Bi<sub>2</sub>GaSbTe<sub>6</sub> (space group No. 1)
functional: rVV10
energy difference ΔE with respect to the Pm arrangement having 30% dissimilar-atom pairs: -12.84 meV atom⁻¹